Simulation summary

According to ωB97M-V/C-PCM//B3LYP-D4 with no outer waters and a literature proton hydration energy, the aqueous half-reaction [Cu(CH3O3S)(H2O)5]⁺ + e⁻ ⇌ [Cu(CH3O3S)(H2O)3] + 2 H2O (ligand, in any protonation state: methanesulfonate) (remark: the same calculation in ωB97M-V/SMD missed its lab check) has an E°_red (vs. SHE) of 0.66 V.

At the PBE0-D3(BJ)//ωB97X-D3(BJ) level, the dissociation of gaseous GaO into Ga and O atoms (remark: not checked against measurements) shows a dissociation energy at 0 K of 4.04 eV.

According to HSE06//r2SCAN+rVV10, an isolated Zn adatom on single-layer MoS2 (remark: the same calculation in r2SCAN+rVV10 missed its lab check on barriers) has a minimum activation energy for surface diffusion by hopping of 0.000 eV.

At the r2SCAN+rVV10 level, a slab model of the monoclinic ZrO2 (100) surface (P21/c, free-standing, 4 cation layers) (unpassivated) (remark: not checked against measurements; the k-mesh can miss a band edge) shows an Eea relative to the bulk conduction-band edge (mean of both sides) of 3.63 eV.

At the HSE06-D3(BJ)//r2SCAN+rVV10 level, the reaction [C5H13O2Si]* + Ru(tmm)(CO)3 → [C5H13O2Si]Ru(tmm)(CO)2* + CO (Ru(tmm)(CO)3 = tricarbonyl(trimethylenemethane)ruthenium) at a full inhibitor layer of trimethoxy(propyl)silane (bound by Si(nPr)(OMe)3 + H* → SiC5H13O2* + CH4O; 2.8 per nm²), less one molecule per cell, on amorphous SiO2 with 4.1 OH per nm² (1.45 nm² cell) (remark: not checked against measurements; one patch of a glass that a learned potential made; the slab has a lower form) shows a reaction energy from the separated reactants to the adsorbed products of 0.96 eV and a reaction energy from the separated reactants to the separated products of 1.02 eV.

At the HSE06+D3(BJ) level, an N vacancy near the interface of h-BN on monolayer MoS2 (5.1 Å into the h-BN from interface 2, at a site bonded to 3 B, Fermi level at the VBM of monolayer MoS2, against N2 molecules) (remark: one site in one model; not converged with the cell's size; not checked against measurements) shows an E^f (q = +1) of 5.42 eV.

According to PBE0-D3(BJ)//ωB97X-D3(BJ), gaseous BHEt2 (name: diethylborane) has a vertical ionization energy of 10.17 eV and an adiabatic ionization energy of 9.33 eV.

According to r2SCAN+rVV10, Pt(MeCp)Me3 adsorbed on TiN(111), with a full layer of O in the places of the next N, and H on one O in three (1.08 intact molecules per nm²) (remark: an idealized termination) has a shortest nonbonded Pt···H distance between adsorbate Pt and surface H of 2.73 Å, a largest Δd(Pt-C) on adsorption of -0.015 Å and a largest adsorption-induced change in C-C bond length of 0.010 Å.

According to HSE06, the oxygen monovacancy in a TiN(111)/Hf0.5Zr0.5O2 (orthorhombic)/TiN(111) trilayer containing 5.6 surplus O atoms per nm² (in orthorhombic Hf0.5Zr0.5O2, 6.7 Å from the outermost electrode plane at interface 2, site coordinated by 2 Hf and 2 Zr, 6.3×10¹³ cm⁻²) (remark: one site in one model; includes a false magnetism of the electrode; not checked against measurements) has an E_f(EF,electrode) relative to molecular O2 of 6.27 eV, an energy to transfer this site's O into an inner interstitial site of the electrode (negative if energetically favourable) of 7.35 eV, a reaction energy for O scavenging from this site by an existing N vacancy in the electrode (negative = exothermic) of 1.82 eV and an interface segregation energy of O from this site, nearer interface (negative if favourable) of 2.42 eV.

According to r2SCAN+rVV10, HNMe2 adsorbed on chlorinated rutile TiO2(110), with 2.6 terminal Cl and 2.6 bridging Cl per nm² (0.87 intact molecules per nm²) has a min. d(N–Ti), adsorbate N to surface Ti of 2.28 Å, a shortest donor-H-to-acceptor distance in N-H···Cl hydrogen bonds from the adsorbate of 2.58 Å, a largest Δd(C-N) on adsorption of 0.034 Å, a largest Δd(C-H) on adsorption of -0.010 Å and a largest Δd(N-H) on adsorption of 0.010 Å.

According to BEEF-vdW on rev-vdW-DF2 geometries, an ordered monolayer of the alkene C10H20 (Ge-H* + R-CH=CH2 → Ge-CH2CH2R*, R = octyl) on Ge(100)-(2×1):H with one H per dimer Ge (coverage 3.13 molecules nm⁻², 1 per surface cell) (remark: this kind of calculation missed its lab check; such changes were mostly too negative) has a work function shift ΔΦ on coating (vacuum-level step, excluding band bending) of -0.69 eV.

At the RPBE level, the fcc Ir(111) / 4 atomic planes of W2N (fcc metal with ordered N in half of its octahedral holes)(001) / fcc Ir(111) junction (listed from the bottom up, matched at 15:5:15 surface cells, strained by up to 2.8%, each crystal's close-packed rows turned from the last one's by 4° then 4°, the two leads aligned) (remark: the same calculation in r2SCAN missed its lab check; an idealized interface; a layer is distorted or partly rebuilt) shows a work of adhesion between the W2N and the upper Ir of 3.81 J m-2.

At the PBEsol + Boltzmann transport with a constant mean free path level, 3R-Nb2CS2 (at the r2SCAN equilibrium geometry) (remark: the same calculation in r2SCAN missed its lab check; without dispersion, so weakly bound layers or chains may lie too far apart; the mean Hall coefficient's sign depends on the scattering that is assumed; so anisotropic that a polycrystal's value can lie far from the mean) shows an ordinary Hall coefficient for B ∥ a and ωcτ ≪ 1 at 295 K (RH < 0 for electrons) of 0.674 ×10⁻¹⁰ m³/C, an ordinary part of the weak-field Hall coefficient at 295 K for H//c (RH < 0 if electron-like) of -7.04 ×10⁻¹⁰ m³/C and an ordinary Hall effect (OHE) coefficient averaged over orientations at 295 K (weak field, negative for electrons) of -1.90 ×10⁻¹⁰ m³/C.

According to rev-vdW-DF2, MoCl5* → MoCl4* + Cl* on Mo(110) already carrying 3.6 × 10¹⁴ CH3/cm² (supercell area of 1.12 nm²) (remark: this method missed its lab check on clean surfaces' barriers; the saddle has no imaginary mode on a rigid slab; the layer rearranges into a higher form than its reference, and a lower one may exist; the clean surface's value is doubtful) has a transition-state energy relative to that on the clean surface, both referenced to the gas phase of 0.40 eV.

At the r2SCAN+rVV10 level, the reaction [CHO2]* + Hf(NMe2)4 → NMe2* + [CHO2]Hf(NMe2)3 (Hf(NMe2)4 = tetrakis(dimethylamido)hafnium) at a full inhibitor layer of HCOOH (bound by HCOOH + NH2* → CHO2* + NH3; 4.3 per nm²) on amorphous Si3N4 with 4.3×10¹⁴ cm⁻² NH2 and 4.3×10¹⁴ cm⁻² NH (surface cell area 1.16 nm²) (remark: an unconfirmed saddle; one patch of a glass that a learned potential made; other bonds change too; the slab has a lower form) shows a Hf–O distance of the forming or breaking bond in the activated complex of 2.23 Å, a N–Si distance of the forming or breaking bond in the activated complex of 1.70 Å, a Hf–N distance of the forming or breaking bond in the activated complex of 3.73 Å and an O–Si distance of the forming or breaking bond in the activated complex of 2.26 Å.

At the r2SCAN+rVV10 level, the reaction Si-C + HF → Si-F + H-C of one molecule with one Si-C bond in a-SiCN:H (21 at.% H, Si46N32C26H28) (at one 1.96 Å bond picked for a low transition state, with the attacked Si bonded to 1 N and 3 C, and the leaving C to 4 Si at angles of 85°, 110° and 132° to the bond, at the transition state) (remark: the glass is a bond-switching model) shows a partial-Hessian imaginary frequency (remaining host atoms fixed) of 243 cm⁻¹, a distance of the departing carbon atom from the attacked silicon atom of 2.17 Å, a Si(attacked)–F(molecule) distance of 2.26 Å, a d(F_molecule–H_transferred) of 1.37 Å and a distance of the transferred hydrogen atom from the leaving carbon atom of 1.23 Å.

According to r2SCAN with a full core hole, an O atom (neighbours Ga at 1.82 Å (which has 4 O), In at 2.08 Å (5 O), In at 2.13 Å (5 O)) in amorphous InGaO_x (In/Ga = 3/1) (pristine structure from quench run 3, 1 eV line broadening, absolute energy scale set by the measured peak of ZnO) (remark: such values missed their lab check; a learned potential made the glass) has a X-ray absorption onset E_onset at the O K edge (0.25 Mb criterion) of 531.59 eV, an O K-edge XAS centroid (528–548 eV) of 538.62 eV, a location of the 1st of 2 maxima in the O K-edge absorption cross-section of 534.4 eV and an energy of the 2nd of 2 peaks in the O K-edge XANES of 539.0 eV.

According to r2SCAN on HSE06 geometries, a F interstitial defect adjacent to a F interstitial defect (F_{i}–F_{i}) in monoclinic InGaZnO4 (P2/m) (Ga and Zn ordered in rows, charge -1, spin 1/2, about Cs symmetry, nucleus: O with 1 Ga at 1.97 Å and 3 In at 2.15 to 2.24 Å, 2.48 Å from the atom with the most spin, mean of 2 alike) (remark: this charge is never the stable one; in a test radical the isotropic part was over 25% off the all-electron value) has an isotropic hyperfine interaction with the oxygen-17 nucleus of -9.74 MHz and a uniaxial hyperfine constant b of the oxygen-17 nucleus (A∥ = a + 2b) of -8.20 MHz.

According to ωB97M-V/SMD//B3LYP-D4, the Si–N bond-breaking step in wet etching of silicon nitride by aqueous HF2⁻ (Si(NH2)-NH at one corner of a Si4(NH)6 cage cluster, H at the others) (with 3 extra explicit water molecules and 1 M etchant, via an associative route) (remark: this method missed its lab check) has an Eel(reactant complex) − Eel(separated reactants) of -47.5 kJ mol⁻¹, an electronic energy of the Si–F bond-forming first transition state with respect to the separated reactants of -41.7 kJ mol⁻¹, an electronic energy of the first intermediate (adduct) relative to the separated reactants of -102.0 kJ mol⁻¹, a ΔE_elec of INT2 (adduct) vs. separated reactants of -102.0 kJ mol⁻¹, a ΔE_elec of the Si–N bond-breaking transition state TS2 vs. separated reactants of -98.2 kJ mol⁻¹ and a product complex (PC) electronic energy relative to infinitely separated reactants of -151.6 kJ mol⁻¹.

At the optB88-vdW//rev-vdW-DF2 level, the Langmuir–Hinshelwood step cyclo[CH(O)CH2CH2CHCHCH2CH2CH](a) + O(a) → cyclo[CCH(O)CH2CH2CHCHCH2CH2](a) + OH(a) over Ir(111) (remark: the same calculation in rev-vdW-DF2 missed its lab check) shows an activation barrier from reactants adsorbed at infinite separation of 1.04 eV.

At the PBEsol ΔSCF on r2SCAN geometries level, a substitutional Zn impurity at the Sn site adjacent to the O vacancy (ZnSn–VO) in cassiterite (SnO2) (charge 0, atom: O with 2 Sn at 2.00 to 2.02 Å and 1 Zn at 2.10 Å, 2.1 Å from the defect) (remark: such values missed their lab check) shows an O 1s XPS chemical shift relative to the defect-free host of -0.80 eV.

At the RPBE//rev-vdW-DF2 level, loss of a C atom from CCO* to the Ni(111) surface, leaving CO* + C* (remark: not checked against measurements) shows a reaction energy relative to isolated adsorbed species, without coadsorbate interactions of 0.00 eV.

According to r2SCAN+rVV10, a slab model of the monoclinic Hf0.5Zr0.5O2 (111) surface (P21/c, free-standing, 6 cation layers) (interleaved Hf and Zr atomic planes, adsorbate-free) (remark: not checked against measurements; the k-mesh can miss a band edge) has an Eea relative to the bulk conduction-band edge (mean of both sides) of 3.03 eV.

At the r2SCAN-D4//ωB97X-D3(BJ) level, the gas-phase dissociative ionization e⁻ + 1-C4F8 → CF2CFCF2 + CF3⁺ + 2 e⁻ (parent molecule: octafluoro-1-butene) shows an Eth (thermochemical, 0 K) of 12.39 eV.